Simulation summary

crystal	space group	case	theory	remark	result
ordered inverse spinel zinc orthostannate	P4122	Ir-for-Sn substitution (Ir_Sn)	DD-RSH-CAM	-	closest iridium–oxygen distance, charge state +2 1.84 Å; off-center displacement of Ir (charge state +2) 0.01 Å; closest iridium–oxygen distance, charge state +1 1.86 Å; off-center displacement of Ir (charge state +1) 0.03 Å; closest iridium–oxygen distance, charge state 0 1.97 Å; off-center displacement of Ir (charge state 0) 0.05 Å
hexagonal germanium dioxide	-	Ir-for-Ge substitution (Ir_Ge)	hybrid DFT (HSE06)	this charge state isn't settled	closest iridium–oxygen distance, charge state +2 1.67 Å; off-center displacement of Ir (charge state +2) 0.30 Å; closest iridium–oxygen distance, charge state +1 1.77 Å; off-center displacement of Ir (charge state +1) 0.30 Å; closest iridium–oxygen distance, charge state 0 1.85 Å; off-center displacement of Ir (charge state 0) 0.22 Å
wurtzite BeO	P63mc	Ir on Be's site	DD-RSH-CAM	-	closest iridium–oxygen distance, charge state -3 1.98 Å; off-center displacement of Ir (charge state -3) 0.56 Å; closest iridium–oxygen distance, charge state -5 2.16 Å; off-center displacement of Ir (charge state -5) 0.05 Å